| Formula | Space group | System | Functional | Remark | Volume per atom [Å3/atom] |
|---|---|---|---|---|---|
| monoclinic KRbLaSbSe4 | P2/m, #10 | - | PET-OMat-S (machine-learned potential) | - | 32.6 |
| rhombohedral ordered In0.5Al0.5P0.5Sb0.5 | R3m, #160 | - | DFT-LDA | - | 26.5 |
| Ni5Sn | Cmmm | - | SevenNet-l3i5 (machine-learned potential) | - | 12.2 |
| Y2ZrN3 | P-3m1 | - | HSE12s | - | 13.4 |
| NiPtCu8 | P4/m | - | PET-OMat-S (machine-learned potential) | - | 12.1 |
| orthorhombic Li2Cu3Ni3 | Fmmm, #69 | - | PET-OMat-S (machine-learned potential) | - | 11.2 |
| tetragonal PtNi4 | I4/m, #87 | uniaxial strain ∥ [110]: -4.5% | GGA-PBEsol | - | 11.3 |
| tetragonal ScNb2Al | P4/mmm, #123 | - | PET-OMat-S (machine-learned potential) | - | 18.6 |
| HfMo2PtS8 | C2/m | - | SevenNet-0 (machine-learned potential) | - | 19.6 |
| W3MoRu2 | Cmmm | - | DFT-LDA | - | 14.8 |
| tetragonal W3Li2 | I4/mmm, #139 | - | MACE-MPA-0 (machine-learned potential) | - | 16.0 |
| tetragonal Sc3LiAl2 | P4/mmm, #123 | - | vdW-DF3-opt1 | - | 19.4 |
| monoclinic CaTl2Br4 | C2/m, #12 | - | r²SCAN | - | 34.7 |
| BeZn2S3 | Imm2 | at 9 GPa | r²SCAN+D3(BJ)-ATM | - | 16.1 |
| Nb3Pd | Pm-3n | - | rSCAN | - | 17.2 |
| Hg4Se3S | Amm2 | -3% uniaxial strain along [010] | AM05 | - | 28.7 |
| cubic YAlF6 | Fm-3m, #225 | - | TM | - | 15.7 |
| tetragonal Li2HgPbTe4 | I-42m, #121 | - | r²SCAN | - | 33.8 |
| trigonal Fe2Ga2Ge | P-3m1, #164 | - | SevenNet-0 (machine-learned potential) | not the ground state | 14.2 |
| tetragonal CdNbPt2 | P4/mmm, #123 | - | M06-SX | - | 16.8 |
| trigonal NbBrCl | P3m1, #156 | - | rVV10 | doubtful: the cells may be in different spin or electronic states, so their differences needn't come from the stated change | 21.7 |
| trigonal GaGeO3 | P-31m, #162 | uniaxial strain ∥ [11-20]: -2.4% | r²SCAN | - | 12.3 |
| defect stannite zinc thiogallate | - | - | HSE | - | 21.1 |
| monoclinic HfMoGe4 | C2/m, #12 | - | GGA-PBEsol | - | 16.1 |